Calculated properties

We ran RPBE on AlB2-type ZrB2 (at 10 gigapascals) and found that its density of states within about 0.2 eV of the Fermi level is 0.097 states/eV per atom, its Drude plasma energy (mean over directions) is 4.507 eV, its Drude plasma energy (in the basal plane) is 4.566 eV, its resistivity times mean free path, ρλ (mean over directions) is 22.34 10⁻¹⁶ Ω m², its resistivity times mean free path, ρλ (in the basal plane) is 21.84 10⁻¹⁶ Ω m² and its resistivity times mean free path, ρλ (along c) is 23.40 10⁻¹⁶ Ω m². When body-centered cubic K (-1% uniaxial deformation along [110]) is calculated with PBE, the density of states within about 0.2 eV of the Fermi level is 0.741 states/eV per atom and the mean Fermi velocity is 8.333 10⁵ m/s. When Nb3TaN4 (#187) (fixed Nb3VN4 cell) is calculated with AM05, the density of states within about 0.2 eV of the Fermi level is 0.183 states/eV per atom. We ran r2SCAN+rVV10 on CdAuSn (#194) (remark: doubtful) and found that its density of states within about 0.2 eV of the Fermi level is 0.337 states/eV per atom. When ε-ZrH2 (I4/mmm) is calculated with r2SCAN, the density of states within about 0.2 eV of the Fermi level is 0.198 states/eV per atom and the mean Fermi velocity is 4.504 10⁵ m/s. When TiMo3 (#10) is calculated with PBEsol, the density of states within about 0.2 eV of the Fermi level is 0.795 states/eV per atom, the mean Fermi velocity is 4.673 10⁵ m/s, the shear modulus (Hill average) is 89.67 GPa, the Young's modulus (Hill average) is 238.7 GPa, the Drude plasma energy (mean over directions) is 6.603 eV and the resistivity times mean free path, ρλ (mean over directions) is 7.170 10⁻¹⁶ Ω m². When Cu is calculated with PBEsol, the density of states within about 0.2 eV of the Fermi level is 0.298 states/eV per atom and the mean Fermi velocity is 10.87 10⁵ m/s. When rock-salt NbC (Fm-3m) (-1.6% biaxial strain in the (001) plane) is calculated with PBEsol, the density of states within about 0.2 eV of the Fermi level is 0.350 states/eV per atom, the mean Fermi velocity is 8.333 10⁵ m/s, the Drude plasma energy (mean over directions) is 7.716 eV, the Drude plasma energy (in the basal plane) is 7.767 eV, the Drude plasma energy (along c) is 7.614 eV and the resistivity times mean free path, ρλ (mean over directions) is 6.977 10⁻¹⁶ Ω m².